DFT results

Compound, Symmetry, Theory, Remark, Formation enthalpy [eV/atom]
Ga3Al2As3Bi2, "R3m, #160", WC, doubtful: it includes the strain energy of another functional's geometry, -0.1
Sn3SSe5, "P3m1, #156", rev-vdW-DF2, -, -0.4
HfZnO3, "R3c, #161", GGA-PBEsol, -, -2.7
Cu2ClF, "P4/mmm, #123", GGA-PBEsol, -, -0.5